Simulation summary

According to r2SCAN+rVV10, the reaction O-HfCl3* + H2O2 → O-HfCl2(OOH)* + HCl (co-reactant's ligand exchange; following O-H* + HfCl4 → O-HfCl3* + HCl; the grafted Hf is bonded to one O and one OH of the surface) on low-cristobalite SiO2(101) with 4.9 single silanol groups per square nanometre (1.63 nm² cell) (remark: this method missed its lab check on barriers) has a transition-state energy relative to the adsorbed state of 0.89 eV, a transition state energy with respect to the isolated reactants of -0.14 eV, a reverse barrier height with respect to the products in their adsorbed state of 0.04 eV and an overall barrier height, largest energy difference between any state and a later, higher one, counting desorption of 1.02 eV. According to r2SCAN+rVV10, the etch step (*Si)2SiBr2 + HBr(g) → (*Si)SiBr3 + *SiH (HBr breaking the Si-Si back bond; once the site has reacted with 1 HBr) on Si(111) covered by 1 ML Br (one per top Si atom) (1.15 nm² cell) (remark: includes the strain of a crowded layer) has a change in zero-point energy on adsorption, before reaction of 0.03 eV.